nonpolar orthorhombic Pbcn HfO2 co-doped with 3.12 cat.% La and 3.12 cat.% Y and charge-compensated by vacancies on 1.56% of the oxygen sites, fully relaxed, single Hf30LaYO63 SQS by HSE06 on r2SCAN+rVV10 geometries (remark: not checked against measurements) -> highest filled level relative to the polar Pca21 phase's (aligned at the anions) -0.28 eV, lowest empty level relative to the polar Pca21 phase's (aligned at the anions) -0.26 eV
Ge dangling bond with three Ge back-bonds in the near-interface region of Ge(001) covered by GeO2, 1.5 Å into the Ge from interface 2, total charge -1, reaction: Ge-H → bare Ge + H in a nearby bond by HISS (remark: one path at one site in one model; the bonds that change differ from those named; the products have a lower arrangement; not checked against measurements) -> energy of the final state relative to the neutral passivated site alone and an electron at the conduction edge of Ge 1.58 eV
m-zirconium dioxide, Ge–vacancy complex (Ge_Zr–V_O), charge -1, spin 1/2, on the O site with 3 Zr at a mean 2.09 Å, about C1 symmetry, nucleus: Ge with 2 O at 1.88 to 1.93 Å, part of the defect and with the most spin by HSE06 (remark: the isotropic part lacks core polarization) -> isotropic ⁷³Ge hyperfine coupling a -254 MHz, axial ⁷³Ge hyperfine coupling b (A∥ = a + 2b) -23.3 MHz
ordered Hf0.5Zr0.5O2 [No. 7], La–Ti complex (La_Zr–Ti_Hf), ordered phase of the alloy, minimum-energy defect configuration at each q by HSE06 (remark: the supercell may bias an open shell's anisotropy; not checked against measurements) -> change in formation energy at a hydrostatic volume change of -1.5% (charge -2, Fermi level at the valence band top) 272 meV, change in formation energy at a hydrostatic volume change of +1.5% (charge -2, Fermi level at the valence band top) -261 meV, change in formation energy at -2% biaxial strain in the (001) plane (charge -2, Fermi level at the valence band top) 400 meV, change in formation energy at +2% biaxial strain in the (001) plane (charge -2, Fermi level at the valence band top) -413 meV, change in formation energy at -1% strain under uniaxial stress along [100] (charge -2, Fermi level at the valence band top) 24 meV, change in formation energy at +1% strain under uniaxial stress along [100] (charge -2, Fermi level at the valence band top) -29 meV
beta-gallium(III) oxide, Ca–Sn complex (Ca_Ga–Sn_Ga), ground-state configuration in each charge state by HSE06 (remark: the supercell may bias an open shell's anisotropy; not checked against measurements) -> transition level above the valence band top at a hydrostatic volume change of -1.5% (+1/0) 0.485 eV, transition level above the valence band top at a hydrostatic volume change of +1.5% (+1/0) 0.496 eV, transition level above the valence band top at +2% biaxial strain in the (001) plane (+1/0) 0.392 eV, transition level above the valence band top at -1% strain under uniaxial stress along [100] (+1/0) 0.481 eV, transition level above the valence band top at +1% strain under uniaxial stress along [100] (+1/0) 0.476 eV
amorphous In-Ga-Zn-O (In:Ga:Zn = 2:1:1), O atom (bonded to 3 In and 1 Zn; 3.94 Å from the defect) at interstitial H (charge +1; as a hydroxyl; nearest metals Zn at 2.5 Å, In at 2.6 Å, Zn at 2.7 Å, Ga at 2.9 Å and Zn at 2.9 Å) by r²SCAN (remark: such values missed their lab check; a learned potential made the glass; includes a lasting rearrangement of the glass; the sign means little, as η is near 1) -> quadrupole coupling C_Q of ¹⁷O -1.23 MHz, field-gradient asymmetry η 0.96
the aqueous cleavage of the Zn-O bond of Zn(OH)(H2O)2-OSn(OH)3 (a cluster model of an oxide of In, Ga, Zn or Sn, such as IGZO or ITO) by HF2⁻, 3 further explicit waters, etchant at 1 mol/L, a path on which the metal first binds the new group by ωB97M-V/SMD//B3LYP-D4 (remark: this method missed its lab check; the metal has fewer neighbors than in many solids, so may react far more easily than its film; the metal may hold too few waters; ωB97M-V's barriers on metals are below measured ones; forms with a further bridge, which can be much lower, were left out) -> gas-phase electronic part of the Gibbs energy barrier at 25 °C 49.5 kJ/mol, continuum solvation part of the Gibbs energy barrier at 25 °C -15.8 kJ/mol, zero-point part of the Gibbs energy barrier at 25 °C 1.5 kJ/mol, thermal enthalpy part of the Gibbs energy barrier at 25 °C -4.0 kJ/mol, entropic (-TΔS) part of the Gibbs energy barrier at 25 °C 8.2 kJ/mol
GaN(10-10), with one NH2 on each top Ga and one H on each top N, C atom (in C5H7O2, which has no bond to the surface; bonded to H and 2 C) of reacted acetylacetone (enol) (split into C5H7O2 (with no bond to the surface) and H (on N)), coverage 1.01 per nm² by PBEsol ΔSCF on r2SCAN+rVV10 geometries (remark: its lab check passed, but had no case like this; other products may be lower) -> core-level C 1s binding energy (from the vacuum level of the adsorbate-free surface, calibrated to one measured line) 288.13 eV
non-crystalline In-Zn oxide of metal composition In:Zn = 5:1, H atom (neighbours In at 1.82 Å (which has 5 O), In at 1.90 Å (5 O); nearest O at 2.50 and 2.66 Å) at interstitial H (charge -1; as H on metal; nearest metals In at 1.8 Å, In at 1.9 Å, Zn at 2.2 Å, Zn at 3.5 Å and In at 3.5 Å) by LAK on r2SCAN geometries (remark: such values missed their lab check, which had only other elements; a learned potential made the glass; usually not the lowest form at this charge) -> quadrupole coupling C_Q of ²H 0.067 MHz, field-gradient asymmetry η 0.28
anatase titanium dioxide [No. 141], diffusion of interstitial N, path: the lowest for long-range travel within one plane, charge -1 by GGA-PBEsol (remark: not checked against measurements) -> migration barrier 1.90 eV, migration volume (positive if pressure raises the barrier) -0.7 Å³, slope of the migration barrier with tensile biaxial strain in the (001) plane 27 meV/%, slope of the migration barrier with tensile strain under uniaxial stress along [100] (minimum over orientations) -16 meV/%, slope of the migration barrier with tensile strain under uniaxial stress along [100] (maximum over orientations) 39 meV/%
monoclinic hafnia, S–Cu complex (S_O–Cu_i), charge +2, spin 1/2, on the O site with 3 Hf at a mean 2.08 Å, about C1 symmetry, nucleus: Hf with 7 O at 2.04 to 2.20 Å, 3.0 Å from the atom with the most spin by PBEsol on HSE06 geometries (remark: hardly checked against measurements for such a metal; the isotropic part lacks core polarization) -> isotropic ¹⁷⁷Hf hyperfine coupling a -3.24 MHz, axial ¹⁷⁷Hf hyperfine coupling b (A∥ = a + 2b) 0.41 MHz
dissociation step *CHCCH(CH)O → *CHCHO + *CHC on the (100) facet of Rh by optB88-vdW//rev-vdW-DF2 (remark: the same calculation in rev-vdW-DF2 missed its lab check) -> activation barrier from the adsorbed reactant 0.61 eV
diamond cubic Si [Fd-3m], Te on Si's site next to interstitial O, charge +1, spin 1/2, about Cs symmetry, nucleus: O with 2 Si at 1.60 to 1.63 Å, part of the defect, 4.02 Å from the atom with the most spin by DD-PBE0 on HSE06 geometries (remark: probably depends on the cell's size) -> isotropic ¹⁷O hyperfine coupling a 0.02 MHz, axial ¹⁷O hyperfine coupling b (A∥ = a + 2b) -0.60 MHz, quadrupole coupling eQVzz/h of ¹⁷O -5.13 MHz, net spin on the atom (in its Voronoi cell) 0.005 electrons
gaseous HNiPr2, name: diisopropylamine by G0W0@ωB97X-D3(BJ)//ωB97X-D3(BJ) -> binding energy of occupied level 1 (counted from the highest, with levels of like energy grouped) 8.7 eV, binding energy of occupied level 2 (counted from the highest, with levels of like energy grouped) 11.7 eV, binding energy of occupied level 3 (counted from the highest, with levels of like energy grouped) 11.8 eV, binding energy of occupied level 4 (counted from the highest, with levels of like energy grouped) 12.1 eV, binding energy of occupied level 5 (counted from the highest, with levels of like energy grouped) 12.6 eV, binding energy of occupied level 6 (counted from the highest, with levels of like energy grouped) 13.3 eV
OH-terminated α-cristobalite SiO2(101) with 4.9 OH nm⁻² as single silanols, reaction Si-O-H* + InMe3 → Si-O-InMe2* + CH4 (next cycle's ligand exchange; following O-H* + SiCl4 → O-SiCl3* + HCl and then O-SiCl3* + H2O → O-SiCl2(OH)* + HCl and then O-SiCl2(OH)* + H2O → O-SiCl(OH)2* + HCl and then O-SiCl(OH)2* + H2O → O-Si(OH)3* + HCl; the grafted Si is bonded to one O of the surface), slab area 1.63 nm² per cell by r2SCAN+rVV10 -> length of the new In-O bond in the product 2.09 Å
an O vacancy near the interface of SiO2 on the polar faces of Al0.25Ga0.75N, 5.9 Å into the amorphous SiO2 from interface 1, the metal face, (0001), of Al0.25Ga0.75N against SiO2, total charge 0, reaction: among the atoms of Si-Si + a free H atom, a step that forms Si-H by RPBE (remark: one path at one site in one model; a more direct path may be much lower; the start was held apart, and is no minimum; a doubtful saddle; no saddle lies above both ends; not checked against measurements) -> forward barrier 0.00 eV
regular O atom near the interface of SiO2 on Si0.5Ge0.5(001) strained to Si, 0.3 Å into the Si0.5Ge0.5 from interface 1, total charge +1, reaction: H in a bond of the channel → H on the interface's O by HSE06 + transition-state theory with a kT/h prefactor (remark: one path at one site in one model; more than one step, with one saddle converged; not checked against measurements) -> log10 of the zero-point-corrected forward rate per second (at 125 °C) -6.7, log10 of the zero-point-corrected forward rate per second (at 400 °C) 1.5, log10 of the zero-point-corrected reverse rate per second (at 125 °C) -3.4, log10 of the zero-point-corrected reverse rate per second (at 400 °C) 3.5
h-BN [P63/mmc], C on N's site next to Si on B's site, at the measured lattice, charge 0, atom: C with 2 B at 1.47 Å and 1 Si at 1.64 Å, part of the defect by r²SCAN -> Bader charge of C (ground state) -2.57 e
the aqueous cleavage of the Si-O bond of Si(OH)3-OSi(OH)2F (a cluster model of SiO2) by water (helped by H3PO4), 3 further explicit waters, etchant at 1 mol/L, an alternative to the lowest path found, associative path by ωB97M-V/C-PCM//B3LYP-D4 (remark: this method missed its lab check) -> Gibbs energy barrier at 25 °C (largest rise from the reactants or any minimum reached first) 77.7 kJ/mol
hydroxylated bixbyite Y2O3(111) surface with 3.1 bridging OH groups per nm², surface Y atom (bonded to 5 O, and to O of the adsorbate; 1.3 Å below the adsorbate-free surface's top heavy atom) beside the adsorbed product of the step OH* + CF3COOH → O2CCF3* + H2O, adsorbed at an areal density of 0.52/nm² by r2SCAN ΔSCF on r2SCAN+rVV10 geometries (remark: its lab check passed, but had no case like this; the product may have lower forms; less sure for a transition metal in a compound) -> core-level Y 3d5/2 binding-energy shift (relative to the substrate's own line) 0.21 eV, initial-state part of the Y 3d5/2 shift (relative to the substrate's own line) 0.13 eV, final-state (screening) part of the Y 3d5/2 shift (relative to the substrate's own line) 0.08 eV
cubic rocksalt (B1) AlN with 4.17% iron substitution on the cation sublattice, fully relaxed, single Al46Fe2N48 SQS by GGA-PBEsol (remark: the same calculation in r2SCAN+rVV10 missed its lab check; a structure wasn't relaxed in its final electronic state) -> energy relative to the wurtzite phase 195.3 meV per formula unit
non-crystalline In-Zn oxide of metal composition In:Zn = 1:5, Zn atom (bonded to 4 O; 3.99 Å from the defect) at interstitial H (charge -1; as a hydroxyl; nearest metals Zn at 2.4 Å, Zn at 2.5 Å, Zn at 2.7 Å, Zn at 2.8 Å and In at 2.8 Å) by r²SCAN (remark: such values missed their lab check; a learned potential made the glass; it may ionize in a larger cell; metals trap two of the electrons, and in HSE06 such forms are almost never as stable as charge +1; includes a lasting rearrangement of the glass) -> quadrupole coupling C_Q of ⁶⁷Zn 24.6 MHz, field-gradient asymmetry η 0.45
ordered Mg0.5Zn0.5Se [No. 115], Zn-site Pt, alloy with an ordered atomic arrangement by DD-RSH-CAM -> emission width at 300 K (hole capture at charge -1) 0.53 eV
the aqueous cleavage of the Si-N bond of Si(NHSiH3)2(NH2)-NH2 (a cluster model of silicon nitride) by HF with H3O⁺, 3 further explicit waters, etchant at 1 mol/L, its parts already together, a second alternative to the lowest path found, associative path by r2SCAN-D4/SMD//B3LYP-D4 (remark: this method missed its lab check; rough, as a constrained structure stands in for a saddle; ωB97M-V's Si-N barriers are far below those from measured etch rates) -> Gibbs energy barrier at 25 °C (largest rise from the reactants or any minimum reached first) 38.0 kJ/mol
H2O2* → 2 OH* on O-precovered Mo(110) (10.7 O/nm²), cell cross-section 1.12 nm^2 by harmonic transition-state theory on optB88-vdW//rev-vdW-DF2 (remark: the same calculation in rev-vdW-DF2 missed its lab check on clean surfaces' barriers; the layer has a lower arrangement that the search missed; no saddle, as the path falls straight to the products) -> log10 of the backward rate constant in s⁻¹ (300 °C, per site at unit coverages) -30.3
SiHCl3 adsorbed on Si-terminated IrSi(011) (axes b < a < c) precovered with 7.6 Cl per nm², 1.57 nm² cell by rev-vdW-DF2 -> longest Cl-Si bond length within the adsorbate 2.05 Å, Si-H bond length within the adsorbate 1.47 Å
sinoite (disilicon dinitride oxide), B–F complex (B_Si–F_O), charge -1, spin 1/2, about C1 symmetry, nucleus: N with 3 Si at 1.69 to 1.91 Å, 1.91 Å from the atom with the most spin by r2SCAN on HSE06 geometries (remark: this charge is never the stable one) -> quadrupole coupling eQVzz/h of ¹⁴N -2.01 MHz, net spin on the atom (in its Voronoi cell) 0.117 electrons
H2 on NH-precovered Ru(0001) (9.8 NH/nm²), cell cross-section 1.02 nm^2 by RPBE//rev-vdW-DF2 (remark: the same calculation in rev-vdW-DF2 missed its lab check on clean surfaces; it may split as it lands; it binds differently on the clean surface) -> change in adsorption energy from the clean surface (positive if weaker) 0.30 eV
bare W(110), surface W atom (bonded to 10 W, and to F of the adsorbate; level with the adsorbate-free surface's top heavy atom; one of 2 alike) beside reacted CF2 (split into CF (on W) and F (on W)), coverage 0.88 per nm² by RPBE ΔSCF on r2SCAN+rVV10 geometries (remark: its lab check passed, but had no case like this; other products may be lower) -> core-level W 4f7/2 binding energy (from the Fermi level, calibrated to one measured line) 31.37 eV, core-level W 4f7/2 binding-energy shift (relative to the substrate's own line) -0.02 eV
SiH2I on CH3-covered, Si-terminated TaSi2(10-12) (CH3 coverage 7.9 nm⁻²), cell cross-section 1.53 nm^2 by optB88-vdW//rev-vdW-DF2 (remark: the same calculation in rev-vdW-DF2 missed its lab check on clean surfaces; the surface itself rearranges; the layer rearranges into a higher form than its reference, and a lower one may exist; an adsorbed state may be short-lived; the layer has a lower arrangement that the search missed) -> formation energy (against SiH4(g), HI(g) and H2(g)) -0.94 eV, change in adsorption energy from the clean surface (positive if weaker) 0.80 eV
initially bare α-MoO3(010), after replacing 7.0 O per nm² by S, 1.29 nm^2 surface supercell by RPBE//r2SCAN+rVV10 (remark: the slab may be too thin) -> shift of the vacuum level from the unmodified surface (against the potential deep in the slab) -0.87 eV
splitting of SiH3N(CH3)2* into N(CH3)2* and SiH3* on the (010) face of NiSi terminated by nickel and silicon (b the shortest axis, c the longest) by r2SCAN+rVV10//rev-vdW-DF2 (remark: not checked against measurements; a pose with a barely broken bond is lower) -> reaction energy (each species adsorbed separately) -0.10 eV